Calculations on OsPt4 (I4/m) with HSE yield an electronic DOS in a window of about ±0.2 eV centered on the Fermi energy of 0.553 states/eV per atom, a Voigt–Reuss–Hill shear modulus of 139.9 GPa, a Hill-averaged Young's modulus of 365.6 GPa, a second-order elastic constant C11 of 473.9 GPa, a second-order elastic constant C12 of 224.5 GPa and a second-order elastic constant C13 of 246.2 GPa.
Calculations on CuNiMg₄ (I422) with HSE (remark: doubtful) yield an electronic DOS in a window of about ±0.2 eV centered on the Fermi energy of 0.399 states/eV per atom.
With r²SCAN-L, we obtain for WZr₂N₃ (Immm) an electronic DOS in a window of about ±0.2 eV centered on the Fermi energy of 0.391 states/eV per atom.
Calculations on Ru₂Ni (P3̄m1) with GGA-PBEsol yield an electronic DOS in a window of about ±0.2 eV centered on the Fermi energy of 1.391 states/eV per atom, a Fermi velocity averaged over the Fermi surface of 3.652 10⁵ m/s, a Voigt–Reuss–Hill shear modulus of 145.7 GPa, a Hill-averaged Young's modulus of 374.4 GPa, a second-order elastic constant C11 of 528.4 GPa and a second-order elastic constant C12 of 220.8 GPa.
Calculations on Nb₂Ta₂CN (P3m1) (+2% (0001) biaxial strain) with optB86b-vdW yield an electronic DOS in a window of about ±0.2 eV centered on the Fermi energy of 0.396 states/eV per atom, an E_strained − E_unstrained of 14.98 meV per atom and a mean biaxial stress (tension positive) of 8.733 GPa.
With PBEsol+D3, we obtain for Al₃CuBa (I4mm) an electronic DOS in a window of about ±0.2 eV centered on the Fermi energy of 0.457 states/eV per atom.
With GGA-PBEsol, we obtain for CaScLi2Ga2 (P-3m1) (+4.5% biaxial strain in the (0001) plane) an electronic DOS in a window of about ±0.2 eV centered on the Fermi energy of 0.676 states/eV per atom, an E_strained − E_unstrained of 26.27 meV per atom and a mean biaxial stress (tension positive) of 4.276 GPa.
With vdW-DF-C09, we obtain for PdPt₃ (I4/mmm) an electronic DOS in a window of about ±0.2 eV centered on the Fermi energy of 1.802 states/eV per atom and a Fermi velocity averaged over the Fermi surface of 3.113 10⁵ m/s.
Calculations on NiCu3 (Pmmm) with GGA-PBEsol yield an electronic DOS in a window of about ±0.2 eV centered on the Fermi energy of 0.524 states/eV per atom and a Fermi velocity averaged over the Fermi surface of 4.735 10⁵ m/s.
With GGA-PBEsol, we obtain for L12 Al₃Ti (ε_biax = +1% in the (001) plane, all other strains zero) an electronic DOS in a window of about ±0.2 eV centered on the Fermi energy of 0.603 states/eV per atom, a Fermi velocity averaged over the Fermi surface of 5.132 10⁵ m/s, an E_strained − E_unstrained of 2.550 meV per atom and a mean biaxial stress (tension positive) of 2.556 GPa.
Calculations on Al₂NiPtIr₂ (P4mm) with r²SCAN+SOC yield an electronic DOS in a window of about ±0.2 eV centered on the Fermi energy of 0.688 states/eV per atom.
Calculations on Cu₃La₄Ge (Pmm2) with HSE yield an electronic DOS in a window of about ±0.2 eV centered on the Fermi energy of 0.851 states/eV per atom.